Simulation summary

TiMnPt2 (P4/mmm) by r2SCAN+DMFT at 600 K with a fixed double counting, paramagnetic => paramagnet's gap by DMFT 0.0 eV, largest instantaneous local moment along one axis by DMFT 3.12 μB, paramagnet's largest lasting local moment along one axis by DMFT 2.73 μB
Ba2Ti5O9 (#25) by r2SCAN+U => net moment 0.00 μB/atom
Mn2CoGa (#225) by r²SCAN => shear modulus 68 GPa, Young's modulus 174 GPa
CsAsTeO6 (#149) by r²SCAN => shear modulus 30 GPa, Young's modulus 77 GPa
Li2MnWO6 (R3) by r2SCANh => energy of formation -2.20 eV/atom
cubic spinel cadmium orthogermanate by r²SCAN => net moment 0.00 μB/atom
Fe5Pt4 (#139) by r²SCAN => volume 13.8 Å³/atom
gurimite (barium orthovanadate) by r²SCAN => bulk modulus 79 GPa
aluminium iodide (AlI3) (#12) by HSE06 => calculated least direct gap 4.16 eV
ScPd2B (P6222), (10-11) surface by r²SCAN => surface energy 1.82 J/m2
MgHgSn2P4 (#82) by AMSET (on r2SCAN's bands) => mobility of electrons in the cell 1351.8 cm²/(V s), mobility of holes in the cell 72.7 cm²/(V s)
C6ON4 (#14) by r2SCAN+D4 => density 1.50 g/cm³, energy above competing phases 764 meV/atom